First-principles data

[DFT-PBEsol] Sc2InGaN4 (C2/m) (remark: without LO-TO splitting): ω_max(Γ) = 622 cm^-1
[DFT-HSE06] Cu2AlGaCl8 (C2): mean atomic volume = 28 Å³/atom